{"compound": "Ti3MoAl2", "space_group": "Cmmm, #65", "method": "DFT (r2SCAN)", "distance from Mo to its farthest first-shell neighbor [Å]": 2.711}
{"compound": "BaSe2Mo2O11", "space_group": "Cmc21", "method": "DFT-PBEsol", "distance from Mo to its farthest first-shell neighbor [Å]": 2.228}
{"compound": "Ti4Mo3", "space_group": "Cm", "system": "at 15 GPa", "method": "DFT (r2SCAN)", "distance from Mo to its farthest first-shell neighbor [Å]": 3.236, "relative volume change [%]": -7.736}
{"compound": "beta-magnesium molybdate", "system": "+3% uniaxial strain along [100]", "method": "hybrid DFT (HSE06)", "distance from Mo to its farthest first-shell neighbor [Å]": 1.844, "average strain perpendicular to the loading direction [%]": -0.890}
{"compound": "Ta3W2Mo3", "space_group": "Pmmm", "system": "+2% biaxial strain in the (001) plane", "method": "DFT (r2SCAN)", "distance from Mo to its farthest first-shell neighbor [Å]": 2.815, "lattice strain Δd/d_0 of the (001) planes [%]": -1.472}
{"compound": "MoNi3", "space_group": "Pmmn, #59", "system": "+0.8% biaxial strain in the (001) plane", "method": "DFT (r2SCAN)", "distance from Mo to its farthest first-shell neighbor [Å]": 2.584, "lattice strain Δd/d_0 of the (001) planes [%]": -0.653}
{"compound": "Ta5Mo", "space_group": "Cmmm, #65", "system": "at 12 GPa", "method": "DFT (r2SCAN)", "distance from Mo to its farthest first-shell neighbor [Å]": 2.793, "relative volume change [%]": -5.051}
{"compound": "Mo4Cu3", "space_group": "Fmmm, #69", "system": "+2.4% uniaxial strain along [001]", "method": "DFT (r2SCAN)", "distance from Mo to its farthest first-shell neighbor [Å]": 3.061, "average strain perpendicular to the loading direction [%]": -0.752}